DFT results

Sc3O (0001) surface in P63/mcm, No. 193, outermost layer half a layer of O, subsurface 3 Sc / r2SCAN / surface formation energy 1.54 J/m2
Nb3B4 in Immm, (101) surface, ending in B over Nb and B / r2SCAN / surface formation energy 3.41 J/m2
Sr5Ga6O14 (010) surface in P21/c, No. 14, outermost layer half a layer of Sr2Ga2O4, subsurface O / r2SCAN / surface formation energy 0.99 J/m2
ScPtZn (001) surface in Cmcm, No. 63, outermost layer half a layer of Zn, subsurface ScPt / r2SCAN / surface formation energy 1.52 J/m2
CuSeO3 (01-1) surface in P-1, No. 2, outermost layer Se (out of SeO), subsurface O, half a layer of Cu, O (out of SeO) and O / r2SCAN / surface formation energy 0.23 J/m2
ScTaRu2 (001) surface in P4/mmm, No. 123, outermost layer half a layer of Sc, subsurface Ru / r2SCAN / surface formation energy 2.57 J/m2
FeGa (11-20) surface in R-3m, No. 166, outermost layer 2 Ga, subsurface Fe2Ga2 / r2SCAN / surface formation energy 1.38 J/m2
Y2Co2In in Cmmm, (010) surface, ending in half a plane of In over Y / r2SCAN / surface formation energy 1.15 J/m2